trigonal AuIn2Ni (10-10) in No. 164, 10.8 Å slab / DFT-PBEsol / DOS within ~0.2 eV of EF 0.477 states/eV per atom
CoAlGe in P4/nmm, (100) surface, 5.8 Å film / DFT-r2SCAN / ⟨dNN⟩ 2.379 Å / geometric slab thickness excluding atomic radii 4.303 Å / shortest interatomic distance 2.327 Å
tetragonal MnNi5Sb in No. 123, Sb_Ni^{×} center (12-fold site), 28-atom supercell, elemental reference states / BEEF-vdW (remark: doubtful: it includes the strain energy of another functional's geometry) / defect formation enthalpy ΔHf 1.2 eV
Fe6Ge4Mg, slab model of the (0001) surface, thickness t ≈ 13 Å (ordered-cell indices), Pb substitution at the outermost Ge sites / DFT-HSE06 / total magnetic moment per atom 1.4 μB/atom
cubic AgCo4Nb in No. 216 / DFT-PBEsol / total magnetic moment per atom 0.5 μB/atom
Fe5Si3 in P63/mcm, In substituting for Fe (15-fold site), 1 in 20 / SCAN+rVV10 (remark: doubtful) / total magnetic moment per cell 33.17 μ_B
monoclinic ordered Sn0.5Ge0.5Te in No. 5, Sb_Sn center (site 2 of 3), 1-in-9 replacement / SG4 / theoretical HOMO-LUMO energy gap ΔEHL 0.000 eV
AgIn4Bi in Pm / DFT (LDA) (remark: doubtful: it includes the strain energy of another functional's geometry) / ΔHf 0.0 eV atom⁻¹
monoclinic Ga4In2P5Sb in No. 8, Pb_Ga center (site 4 of 4), 1-in-12 replacement / DFT-HSE06 (remark: doubtful: it includes the strain energy of another functional's geometry) / substitution energy 2.1 eV
rhombohedral Co2Ru5 in No. 166 / DFT-r2SCAN / DOS within ~0.2 eV of EF 0.999 states/eV per atom / spin polarization P close to the Fermi level -16.64 % / highest spin moment of any atom 1.939 μ_B
rhombohedral Hf2N3NbZr in No. 160 / DFT-r2SCAN / theoretical bandgap 0.0 eV
MgSc2Pt2 in P4/mbm / DFT (LDA) / theoretical bandgap 0.0 eV